Computed values

AgAu2Pd3Sn8 in Pm was studied in DFT-r2SCAN, where its D_calc equals 9.353 g/cc, its avg. NN distance rNN equals 2.759 Å, its lattice parameter along the a axis equals 7.638 Å, its lattice parameter b equals 4.384 Å, its c-axis length equals 9.732 Å and its cell angle beta (conventional cell) equals 105.3 degrees.
V4Mn7NiGa4 in P-43m was studied in DFT-r2SCAN (remark: doubtful), where its D_calc equals 7.110 g/cc, its avg. NN distance rNN equals 2.576 Å, its lattice parameter along the a axis equals 6.002 Å, its average distance from Mn to its 8 nearest neighbors equals 2.602 Å and its average distance from Ni to its 8 nearest neighbors equals 2.578 Å.
Cu3Al3SiSe8 in P-4 was studied in DFT-r2SCAN, where its D_calc equals 4.624 g/cc, its avg. NN distance rNN equals 2.369 Å, its lattice parameter along the a axis equals 5.600 Å, its c-axis length equals 10.67 Å and its average distance from Al to its 4 nearest neighbors equals 2.402 Å.
Within rev-vdW-DF2, As9S5Se in Cm is found to have a D_calc of 4.870 g/cc, an avg. NN distance rNN of 2.504 Å, a lattice parameter along the a axis of 6.387 Å, a lattice parameter b of 11.08 Å, a c-axis length of 9.202 Å and a cell angle beta (conventional cell) of 107.0 degrees.
AsBiSb6 in R3m was studied in DFT-r2SCAN, where its D_calc equals 6.739 g/cc, its avg. NN distance rNN equals 2.845 Å, its lattice parameter along the a axis equals 8.608 Å, its c-axis length equals 11.69 Å, its average distance from Bi to its 6 nearest neighbors equals 3.172 Å and its average distance from As to its 6 nearest neighbors equals 3.185 Å.
Within DFT-r2SCAN, Cl2Cu3SSe in C2 is found to have a D_calc of 4.163 g/cc, an avg. NN distance rNN of 2.226 Å, a lattice parameter along the a axis of 11.85 Å, a lattice parameter b of 8.413 Å, a c-axis length of 8.400 Å and a cell angle beta (conventional cell) of 134.8 degrees.
Within DFT-r2SCAN, Au4Pd in I4/m is found to have a D_calc of 17.48 g/cc, an avg. NN distance rNN of 2.873 Å, a lattice parameter along the a axis of 6.455 Å, a c-axis length of 4.078 Å and an average distance from Au to its 12 nearest neighbors of 2.887 Å.
Within DFT-HSE06, BaTl2W2O8 in R-3m is found to have a D_calc of 7.041 g/cc, an avg. NN distance rNN of 2.003 Å, a lattice parameter along the a axis of 6.215 Å, a c-axis length of 22.03 Å and an average distance from W to its 4 nearest neighbors of 1.781 Å.